Calculated properties

Crystal & Space group & Case & Theory & Remark & Result \\
\hline
a C dangling bond (backed by three C, a C on a Si site of the top layer) with Sb in place of the C near the interface of SiO2 on the polar faces of 4H-SiC (model 4) & - & 1.1 Å into the 4H-SiC from interface 1, the Si face, (0001), of 4H-SiC against SiO2 & HISS & one site in one model; the same calculation in HSE06 missed its lab check & trap energy E$_T$ − E$_V$ for the +1/0 transition, with E$_V$ of 4H-SiC 0.24 eV \\
amorphous indium gallium zinc oxide with an atomic ratio of In:Ga:Zn = 2:1:3 & - & Ga atom (neighbours O at 1.82, 1.86 and 1.90 Å; H at 1.55 Å; nearest metal Zn at 3.04 Å; 1.55 Å from the defect) at an O vacancy with one H 2.2 Å away (charge -1; as H on metal; the missing O was bonded to 1 Ga and 2 Zn; the metals nearest to the vacant site are In at 1.6 Å, In at 1.8 Å, Ga at 2.5 Å, Zn at 2.6 Å and Zn at 3.2 Å) & r2SCAN & such values missed their lab check; a learned potential made the glass; the structure isn't a minimum in HSE06; metals trap two of the electrons, and in HSE06 such forms are almost never as stable as charge +1; includes a lasting rearrangement of the glass & ⁷¹Ga QCC (C_Q) -17.0 MHz; η$_Q$ 0.59 \\
1 ML Ge/Si(001)-2×1, otherwise clean & - & band of the scissor of SiH2 bonded to two Ge (one mode per cell) at the reacting site before the step SiH2* → SiH* + H* (bridging neighbouring atoms of two dimers in one row (Ge and Ge)), 2.4 nm² cell & r2SCAN+rVV10 & not checked against measurements & IR intensity per cell from the dynamic dipole normal to the surface 47 km/mol \\
α-Al2O3 & R-3c & F on O's site next to a vacancy of O, net spin 0 μB at charge -1 and 1 μB at charge -2 & HSE06 & the same atoms are lower as another defect; such barriers missed their lab check, and real ones can be far lower & electron capture barrier E$_b$ (classical, CCD, initial charge state q = -1) 0.26 eV \\
Aurivillius-phase SrBi2Ta2O9 & Cmc21 & Li on Sr's site & DD-RSH-CAM & a charge may not be stable; this method missed its lab check & acceptor ionization energy (0/−1) 1.10 eV; (0/−1) CTL below the CBM 3.33 eV \\
La-substituted Pbca ZrO$_2$ (antipolar orthorhombic), La/(all cations) = 6.25%, compensating O vacancy site fraction = 1.56% & - & clamped to the polar phase's (111) plane at -3% biaxial strain, in its own lowest orientation, one quasi-random Zr30La2O63 cell & r2SCAN+rVV10 & not checked against measurements & minimum pseudocubic lattice parameter 5.007 Å; intermediate pseudocubic lattice parameter 5.067 Å; max(a$_{pc}$, b$_{pc}$, c$_{pc}$) 5.234 Å \\
In$_2$O$_3$ monolayer in the α-In$_2$Se$_3$ structural family & - & relaxed from a polar start, fourfold metal below and sixfold above & PBEsol with spin-orbit coupling & not checked against measurements; another form is lower than the polar one & VBM at K relative to the vacuum level above -7.974 eV; E$_{CBM}$(Γ) − E$_{vac}$ (top side) -7.617 eV \\
the gas-phase dissociation ZrH(vinyl)3⁻ (rearranged) → Zr(vinyl)3⁻ (rearranged) + H & - & - & ωB97M-V//ωB97X-D3(BJ) & not checked against measurements; a ground state's spin is unsure & 0 K dissociation energy 3.10 eV \\
cubic scandia & - & N$_\text{O}$–H$_\text{i}$ center, charge 0 & r2SCAN & - & Bader effective charge of an individual O atom at a distance of 3.1 Å from the defect center -1.38 e; mean Bader charge on 2 O atoms at 3.2 Å from the defect centre -1.38 e; mean Bader charge on 2 Sc atoms at 3.3 Å from the defect centre 2.08 e; Bader effective charge of an individual Sc atom at a distance of 3.4 Å from the defect center 2.07 e; Bader effective charge of an individual Sc atom at a distance of 4.5 Å from the defect center 2.07 e; Bader effective charge of an individual Sc atom at a distance of 5.0 Å from the defect center 2.08 e \\
amorphous indium gallium zinc oxide with an atomic ratio of In:Ga:Zn = 2:3:1 & - & O atom (neighbours Ga at 1.83 Å (which has 4 O), Zn at 1.89 Å (5 O), In at 2.16 Å (5 O); 2.97 Å from the defect) at an O vacancy (charge 0; the missing O was bonded to 2 In and 1 Ga; nearest metals Ga at 1.5 Å, In at 2.4 Å, In at 2.5 Å, Zn at 2.9 Å and Ga at 2.9 Å) & r2SCAN ΔSCF & not checked against measurements; a learned potential made the glass & ΔBE(O 1s) relative to the O mean in the defect-free film -0.71 eV \\
hydroxylated m-ZrO$_2$(-111) slab with 4.5 bridge-bonded OH per nm² of surface & - & surface Zr atom (bonded to 6 O, and to O of the adsorbate; 1.3 Å below the adsorbate-free surface's top heavy atom) beside intact adsorbed H2O, coverage 0.75 per nm² & HSE06 ΔSCF on r2SCAN+rVV10 geometries & its lab check passed, but had no case like this; its calibration, in a metal, may not carry over; a bond of the surface opens; less sure for a transition metal in a compound & binding energy E$_b$ of the zirconium 3d5/2 level with respect to the vacuum level of the surface without adsorbates (calibrated to one measured line) 186.48 eV \\
NH3 adsorbed on Ru(0001) precovered with 1.9 (MeCp) per nm² & - & 1.59 nm² cell & r2SCAN+rVV10//rev-vdW-DF2 & the same calculation in rev-vdW-DF2 missed its lab check on clean surfaces & adsorption energy ΔE$_{ads}$ (exothermic negative) -0.92 eV \\
4H-SiC & P63mc & C on Si's site next to Ga on Si's site, in its lowest form at each charge & r2SCAN & not checked against measurements & defect relaxation volume for q = 0 -5.7 Å^3; slope of the defect formation energy versus biaxial strain in the (001) plane (tensile positive) for charge state 0 181 meV/%; strain derivative of the defect formation energy for uniaxial stress along [100] (tensile strain positive), charge state 0, minimum over defect orientations 26 meV/%; highest slope of formation energy vs. tensile strain among defect orientations, uniaxial stress along [100], charge 0 96 meV/% \\
amorphous Ga-Zn oxide (Ga:Zn = 5:1) & - & O atom (bonded to 2 Ga and 1 Zn at 1.85 to 1.95 Å), defect-free, quenched sample 8 & HSE06 on r2SCAN geometries & such values missed their lab check; a learned potential made the glass; the sign means little, as η is near 1 & ¹⁷O quadrupole coupling constant (C_Q) -3.54 MHz \\
amorphous In-Zn-O with In:Zn = 5:1 & - & O atom (bonded to 4 In at 2.10 to 2.42 Å), defect-free, quenched sample 6 & HSE06 on r2SCAN geometries & such values missed their lab check; a learned potential made the glass & ¹⁷O quadrupole coupling constant (C_Q) 3.82 MHz \\
solid C10H24B2N4 (SMILES CN(C)B(C#CB(N(C)C)N(C)C)N(C)C) & - & molecular crystal, space group P-1, 4 formula units per primitive cell & r2SCAN-D4//rev-vdW-DF2 & the same calculation in rev-vdW-DF2 missed its lab check on differences between like compounds & ΔE$_{sub}$ (static, no vibrations) 114.4 kJ mol⁻¹; subl. enthalpy (298 K, ΔE$_{static}$ − 2RT approximation) 109.5 kJ mol⁻¹; D4 dispersion correction to the static sublimation energy 69.3 kJ mol⁻¹ \\
monolayer Al$_2$SeTe$_2$ in the α-In$_2$Se$_3$ structure with atomic sequence Te–Al–Se–Al–Te from bottom to top & - & uniform polarization reversal at fixed lattice, starting with the fourfold metal below and sixfold above, s is the path length over all atoms & r2SCAN+rVV10 & not checked against measurements & electrostatic potential difference at s = 0.31 Å (top vacuum minus bottom vacuum) -1.50 V; electrostatic potential difference at s = 0.6 Å (top vacuum minus bottom vacuum) -1.38 V; electrostatic potential difference at s = 0.88 Å (top vacuum minus bottom vacuum) -1.20 V; electrostatic potential difference at s = 1.17 Å (top vacuum minus bottom vacuum) -0.95 V; electrostatic potential difference at s = 1.46 Å (top vacuum minus bottom vacuum) -0.68 V; electrostatic potential difference at s = 1.75 Å (top vacuum minus bottom vacuum) -0.43 V \\
Al–N bond oxidation in AlCl2(H2O)-NH2 (AlN cluster model) by aqueous H2O2 & - & reactants plus 3 explicit H2O, etchant conc. 1 M, multistep oxidative route & DLPNO-CCSD(T)/CBS//B3LYP-D4 plus ωB97M-V/SMD solvation & this method missed its lab check; includes the metal's uptake of water; the metal may hold too few waters & relative Gibbs energy of the pre-reactive complex (25 °C, separated reactants as zero) 4.6 kJ mol⁻¹; free energy of TS1 (Al–O formation with H transfer) relative to the isolated reactants at 25 °C 63.5 kJ mol⁻¹; free energy at 25 °C of the intermediate with the bond unbroken and a new non-aqua ligand on the metal centre, relative to the isolated reactants 9.5 kJ mol⁻¹; relative free energy of TS2 with respect to the isolated reactants (N-O formation, Al-N and O-O bond cleavage, transfer of 2 H, at 25 °C) 164.5 kJ mol⁻¹; Gibbs free energy of the product complex relative to the separated reactants at 25 °C -93.5 kJ mol⁻¹ \\
Al substituting for Si at the coincidence interface of C54 TiSi$_2$(001) with Ta-terminated WC-type TaN(0001) & - & one solute atom per 1.38 nm², matched at 7:19 surface cells, rotated by 4.2°, TaN strained by -1.2% and -1.8%, with a the shortest axis and c the longest & r2SCAN & not checked against measurements; an idealized interface, with no sites tried inside the TaN; the host has moments that may be an artifact; the conductor would break within itself first & E$_{seg}$,FS (substitutional site in bulk TiSi$_2$, solute on the TiSi$_2$ fracture surface, negative if favourable) -0.76 eV \\
amorphous In-Ga oxide (In:Ga = 3:1) & - & In atom (with a share of the trapped electrons; neighbours O at 2.09, 2.15 and 2.32 Å; nearest metal In at 2.85 Å; 3.81 Å from the defect) at interstitial H (charge -1; as a hydroxyl; nearest metals In at 2.5 Å, In at 2.5 Å, In at 2.6 Å, In at 2.8 Å and In at 3.2 Å) & HSE06 ΔSCF on r2SCAN geometries & not checked against measurements; a learned potential made the glass; metals trap two of the electrons, and in HSE06 such forms are almost never as stable as charge +1; includes a lasting rearrangement of the glass; without the cell's charged background, about 0.2 eV higher per unit of positive charge & ΔBE(In 3d) relative to the In mean in the defect-free film -0.15 eV \\
the reaction Rh(C2H4)2(acac)* → Rh(CH3C(O)CHC(CH2)O)(C2H4)2* + H* on Rh(111) precovered with 10.2 H per nm² & - & 1.57 nm² cell, acac: acetylacetonate & harmonic transition-state theory on optB88-vdW//rev-vdW-DF2 & the same calculation in rev-vdW-DF2 missed its lab check on clean surfaces' barriers; any barrier to entering the layer is left out; may be too fast, as any rise to the separated fragments isn't counted & log10 of the reactive sticking coefficient at 300 °C, neglecting site blocking by the layer 0.0 \\
lone Rh ad-atom on Mg(0001) & - & - & r2SCAN+rVV10 & this method missed its lab check on metal adatoms & adsorption energy referenced to the isolated gas-phase atom (negative if bound) -4.187 eV \\
wurtzite GaN & P63mc & Fe on Ga's site next to Si on Ga's site, charge 0, C1 symmetry, local vibrational mode: the 5th highest of 8, mostly of atoms other than the defect's Si, in a phonon gap & r2SCAN & - & fractional contribution to the kinetic energy of the mode from one nitrogen atom located 1.74 Å from the defect silicon 0.56; fraction of the mode's kinetic energy on an N atom 1.79 Å from the defect's Si (largest fraction among 3 such atoms) 0.08; squared amplitude of the normalized mass-weighted eigenvector on a N atom close to the defect 0.07; KE(N)/KE(mode) for N at 1.79 Å from defect Si (2nd highest ratio of 3 such atoms) 0.06; mode kinetic energy fraction on N at 1.79 Å from the defect Si atom (3rd highest value among 3 such neighbors) 0.05; fractional contribution of the defect's silicon atom to the kinetic energy of the mode 0.04 \\
a-SiO$_2$ with 4.1 surface OH sites per nm² & - & band of the rock of CH3 bonded to Si (mixed with the antisymmetric Si-C stretch of CH3 bonded to Si; the 3rd highest in wavenumber of 3 such; one mode per cell) at the reacting site after the step O-H* + SiMe3(OMe) → O-SiMe2(OMe)* + CH4, 1.5 nm² cell & PBEsol & not checked against measurements; one small patch, and a learned potential made the glass; the product may have lower forms; rough, from few k-points & per-cell infrared absorption intensity summed over x and y in the surface plane 14 km/mol \\